Computed values

compound & symmetry & case & functional & result \\
\hline
Be2SiC2 & P-4m2 & interstitial H & r²SCAN & single-atom hydrogen binding energy in the host -1.86 eV; ΔV on adding one H atom 2.5 Å3; change in total cell magnetisation on addition of one hydrogen atom 0.00 Bohr magnetons \\
MgBeSn$_2$P$_4$(100) surface & I$\bar{4}$ & - & r²SCAN & surface energy 0.94 J/m² \\
TiBeC(0001) surface & P6$_3$/mmc & - & r²SCAN & surface energy 2.91 J/m² \\
LaTaO4 & Pna21 & - & HSEsol & computed energy gap 4.95 eV \\
Ba$_4$V$_2$O$_8$Te & C2/m & - & r²SCAN & modulus of rigidity 18 GPa; E 47 GPa \\
ZrTaGa$_4$ & Pmma & - & r²SCAN & net spin moment 0.00 Bohr magnetons per atom \\
BaCdSiTe$_4$ & Ama2 & - & r2SCAN+rVV10 & ρ$_{calc}$ 5.23 g cm⁻³; energy relative to the most stable decomposition products 2 meV atom⁻¹; cohesive energy E$_c$ 3.45 eV per atom \\
In8Ga16AsN23 & Pm & - & a calculation of effective masses (r2SCAN on HSE06's structure, without spin-orbit coupling) & lightest principal electron mass 0.13 m_0; electron effective mass in the heaviest direction 0.14 m_0; DOS effective mass of electrons m$_{de}$ 0.13 m_0; energy of the next band above the CBM at the same k-point, relative to the CBM 2.30 eV; minimum interband spacing to the next-higher band over near-edge electron states 2.15 eV; magnitude of the exchange splitting of the conduction band edge 0.00 eV \\
ordered Ga$_{0.5}$Al$_{0.5}$F$_3$ & R$\bar{3}$ & - & r²SCAN & net spin moment 0.00 Bohr magnetons per atom \\
CdSnO$_2$(OH)$_2$ & Cm & - & r²SCAN & net spin moment 0.00 Bohr magnetons per atom \\
TlInSb2 & I-42d & - & r2SCAN+rVV10 & modulus of rigidity 20 GPa; E 51 GPa \\
TaIr$_4$Sb & I4/mmm & - & r²SCAN & ρ$_{calc}$ 16.54 g cm⁻³; energy relative to the most stable decomposition products 167 meV atom⁻¹; cohesive energy E$_c$ 6.94 eV per atom; Fermi-level density of states 0.58 per eV per atom \\